First-principles data

- aqueous-phase hydrolysis of the Si-O linkage by H3O⁺ in the Si(OSiH3)2F-OSiH3 cluster representing SiO2, 3 added explicit waters, c(etchant) = 1 mol/L, along the associative path: ωB97M-V/C-PCM//B3LYP-D4 (remark: this method missed its lab check; probably too high, as the hydronium must stay beside the bond) Gibbs energy barrier at 25 °C (largest rise from the reactants or any minimum reached first) 108.8 kJ/mol, log10 of the Eyring rate per bond in s⁻¹ (25 °C, 1 mol/L of etchant) -6.3
- OH⁻-induced rupture of the Si–C bond of Si(OH)3-C(SiH3)3 (a molecular model of SiC or SiCO) in aqueous media, 3 added explicit waters, c(etchant) = 1 mol/L, along the associative path: ωB97M-V/C-PCM//B3LYP-D4 (remark: this method missed its lab check) Gibbs energy barrier at 25 °C (largest rise from the reactants or any minimum reached first) 62.3 kJ/mol, log10 of the Eyring rate per bond in s⁻¹ (25 °C, 1 mol/L of etchant) 1.9
- aqueous cleavage of the Si-O bond of SiF3-OSO2OH (a cluster model of SiO2 in sulfuric acid) by HF, 3 additional explicit waters, etchant concentration 1 mol/L, associative mechanism, alternative to the lowest-energy path located: ωB97M-V/SMD//B3LYP-D4 (remark: this method missed its lab check) Gibbs energy barrier at 25 °C (largest rise from the reactants or any minimum reached first) 19.3 kJ/mol
- Si-O scission by HF2⁻(aq) in Si(OH)3-OTi(OH)3 (Ti silicate cluster), 3 added explicit waters, c(etchant) = 1 mol/L, along the associative path: LC-ωPBE-D3(BJ)/SMD//B3LYP-D4 (remark: this method missed its lab check; the metal has fewer neighbors than in many solids, so may react far more easily than its film; the metal may hold too few waters; forms with a further bridge, which can be much lower, were left out) Gibbs energy barrier at 25 °C (largest rise from the reactants or any minimum reached first) 51.8 kJ/mol, log10 of the Eyring rate per bond in s⁻¹ (25 °C, 1 mol/L of etchant) 3.7
- H2O2-mediated oxidation of the Si–Si bond of SiH2(OH)-Si(GeH3)3 (a molecular model of SiGe) in water, 1 M etchant, +3 explicit H2O, multi-step oxidation: ωB97M-V/SMD//B3LYP-D4 (remark: this method missed its lab check) Gibbs energy barrier at 25 °C (largest rise from the reactants or any minimum reached first) 97.7 kJ/mol, log10 of the Eyring rate per bond in s⁻¹ (25 °C, 1 mol/L of etchant) -4.3, log10 of the second-order Eyring rate constant per bond in L mol⁻¹ s⁻¹ (25 °C, dilute limit) -4.3
- aqueous cleavage of the Sn-O bond of Sn(OH)3-OIn(OH)2(H2O) (a cluster model of an oxide of In, Ga, Zn or Sn, such as IGZO or ITO) by HF2⁻, microsolvated by 3 extra waters, 1 mol/L etchant, metal binds the entering ligand first: PBE0-D3(BJ)/SMD//B3LYP-D4 (remark: this method missed its lab check; the metal has fewer neighbors than in many solids, so may react far more easily than its film; the metal may hold too few waters; ωB97M-V's barriers on metals are below measured ones; forms with a further bridge, which can be much lower, were left out) Gibbs energy barrier at 25 °C (largest rise from the reactants or any minimum reached first) 52.5 kJ/mol, log10 of the Eyring rate per bond in s⁻¹ (25 °C, 1 mol/L of etchant) 3.6
- aqueous oxidation of the Si-H bond of Si(SiH3)3-H (a cluster model of silicon) by H2O2 with F⁻, nonconcerted oxidation, 3 additional explicit H₂O, 1 M preformed etchant complex: ωB97M-V/C-PCM//B3LYP-D4 (remark: this method missed its lab check) Gibbs energy barrier at 25 °C (largest rise from the reactants or any minimum reached first) 129.4 kJ/mol, log10 of the Eyring rate per bond in s⁻¹ (25 °C, 1 mol/L of preassociated etchant) -9.9
- Si-Sn bond breaking by HF2⁻(aq) in SiGeSn modeled as a Si(OH)3-SnH3 cluster, 3 added explicit waters, c(etchant) = 1 mol/L, along the associative path: PBE0-D3(BJ)/SMD//B3LYP-D4 (remark: this method missed its lab check) Gibbs energy barrier at 25 °C (largest rise from the reactants or any minimum reached first) 46.1 kJ/mol, log10 of the Eyring rate per bond in s⁻¹ (25 °C, 1 mol/L of etchant) 4.7
- aqueous-phase oxidation of Si(OH)2F-SiH3 (a model cluster for silicon) by HO2⁻ at the Si-Si bond, 1 M etchant, +3 explicit H2O, multi-step oxidation: ωB97M-V/SMD//B3LYP-D4 (remark: this method missed its lab check) Gibbs energy barrier at 25 °C (largest rise from the reactants or any minimum reached first) 37.3 kJ/mol, log10 of the Eyring rate per bond in s⁻¹ (25 °C, 1 mol/L of etchant) 6.3
- the aqueous cleavage of the Ge-H bond of GeH(GeH3)2-H (a cluster model of germanium) by HF2⁻, 3 further explicit waters, etchant at 1 mol/L, direct path with no adduct: DLPNO-CCSD(T)/CBS//B3LYP-D4 plus ωB97M-V/SMD solvation (remark: this method missed its lab check; ωB97M-V's barriers for Ge and SiGe are far above those from measured etch rates) Gibbs energy barrier at 25 °C (largest rise from the reactants or any minimum reached first) 154.1 kJ/mol, log10 of the Eyring rate per bond in s⁻¹ (25 °C, 1 mol/L of etchant) -14.2
- reaction of HCl with GeF3–OGe(OH)3 (model compound for GeO2) that cleaves the Ge–O linkage in aqueous solution, associative alternative to the most favorable pathway found, 1 M etchant as a preformed complex, 3 added explicit waters: r2SCAN-D4/SMD//B3LYP-D4 (remark: this method missed its lab check; rough, as a constrained structure stands in for a saddle) Gibbs energy barrier at 25 °C (largest rise from the reactants or any minimum reached first) 22.0 kJ/mol
- aqueous cleavage of the B-O bond of [B(OH)3-OSiH3]⁻ (a cluster model of borosilicate glass) by HF with H3O⁺, 3 further explicit waters, etchant at 1 mol/L, its parts already together, dissociative path: PBE0-D3(BJ)/SMD//B3LYP-D4 (remark: this method missed its lab check) Gibbs energy barrier at 25 °C (largest rise from the reactants or any minimum reached first) 37.0 kJ/mol, log10 of the Eyring rate per bond in s⁻¹ (25 °C, 1 mol/L of preassociated etchant) 6.3
- Si–N bond cleavage by H2O, aided by H2PO4⁻(aq), in the Si(NH2)3-NHSiH3 cluster model of silicon nitride, 3 additional explicit waters, etchant concentration 1 mol/L, associative mechanism, alternative to the lowest-energy path located: LC-ωPBE-D3(BJ)/SMD//B3LYP-D4 (remark: this method missed its lab check; ωB97M-V's Si-N barriers are far below those from measured etch rates) Gibbs energy barrier at 25 °C (largest rise from the reactants or any minimum reached first) 40.0 kJ/mol
- silicon nitride wet-etch step in which aqueous HF with acetic acid breaks the Si-N bond of the model cluster Si(NH2)3-N(SiH3)2, associative alternative to the most favorable pathway found, 1 M etchant as a preformed complex, 3 added explicit waters: ωB97M-V/C-PCM//B3LYP-D4 (remark: this method missed its lab check; ωB97M-V's Si-N barriers are far below those from measured etch rates) Gibbs energy barrier at 25 °C (largest rise from the reactants or any minimum reached first) 99.4 kJ/mol
- oxidation of the In–As bond in the InAs cluster model InCl2(H2O)-AsH2 by H2O2 in aqueous solution, 1 M etchant, 3 extra explicit solvent waters, competing path to the lowest found, oxidation in multiple steps: ωB97M-V/C-PCM//B3LYP-D4 (remark: this method missed its lab check; rough, as a constrained structure stands in for a saddle; probably too high, as this functional overestimates saddles with a long O-O bond; the metal has fewer neighbors than in many solids, so may react far more easily than its film; the metal may hold too few waters; ωB97M-V's barriers on metals are below measured ones) Gibbs energy barrier at 25 °C (largest rise from the reactants or any minimum reached first) 133.4 kJ/mol
- oxidation of the Si–Ge bond in the SiGe cluster model SiH2(OH)-Ge(GeH3)3 by H2O2 in aqueous solution, 1 M etchant, +3 explicit H2O, multi-step oxidation: r2SCAN-D4/SMD//B3LYP-D4 (remark: this method missed its lab check; ωB97M-V's barriers for Ge and SiGe are far above those from measured etch rates) Gibbs energy barrier at 25 °C (largest rise from the reactants or any minimum reached first) 63.7 kJ/mol, log10 of the Eyring rate per bond in s⁻¹ (25 °C, 1 mol/L of etchant) 1.6